1. LaY$_2$Cu intermetallic [P4mm]: BEEF-vdW mean density of states in a window of roughly ±0.2 eV centred on E$_F$ 1.529 states/eV per atom
2. Ag$_2$Au$_2$SnPbO$_4$ [C2]: BEEF-vdW volume per atom 18.8 A^3/atom
3. CdAl$_4$As$_4$S [R3m], ε$_{biax}$ = +0.5% in the (10-10) plane: SevenNet-l3i5 (machine-learned potential) volume per atom 24.1 A^3/atom
4. ordered CdSn$_{0.5}$Si$_{0.5}$Bi$_2$ [I-4]: r²SCAN mean density of states in a window of roughly ±0.4 eV centred on E$_F$ 0.103 states/eV per atom, maximum zone-centre vibrational frequency of the computational cell 287.1 1/cm
5. L1₂-ordered Pt$_3$Ag, ε$_{biax}$ = +2.4% in the (001) plane: SevenNet-l3i5 (machine-learned potential) (remark: without LO-TO splitting) ω$_{max}$(Γ) 173 1/cm
6. ordered CdS$_{0.5}$Se$_{0.5}$ [I-42d]: r²SCAN theoretical energy gap 1.25 eV
7. SrAgLaIn intermetallic [P4mm]: HSE06 mean density of states in a window of roughly ±0.2 eV centred on E$_F$ 0.563 states/eV per atom
8. ordered CsCuClI$_{0.5}$Br$_{0.5}$ [Amm2], +1.5% [001] uniaxial strain: r²SCAN (remark: without LO-TO splitting) ω$_{max}$(Γ) 242 1/cm